MACE-MPA-0 (machine-learned potential) gives ordered SrHf0.5Zr0.5O3 in P2_1/c (+2.4% biaxial strain parallel to (001)) an energy relative to the unstrained structure of 13.94 meV/atom and a mean biaxial stress (tension positive) of 6.337 GPa.
MACE-MPA-0 (machine-learned potential) predicts that Au3RbPI in P3m1 (strained +3% in shear between [11-20] and [0001]) has an energy relative to the unstrained structure of 0.259 meV/atom and a tangential stress of 0.078 GPa.
PET-OMat-S (machine-learned potential) predicts that Si4GeSn3 in P2 (+2.25% shear strain between [001] and [010]) has an energy relative to the unstrained structure of 1.883 meV/atom and a tangential stress of 0.997 GPa.
DFT-PBEsol gives ordered Sc0.5Ga0.25Al0.25N in P3m1 (-0.8% biaxial strain parallel to (0001)) an energy relative to the unstrained structure of 1.300 meV/atom and a mean biaxial stress (tension positive) of -2.097 GPa.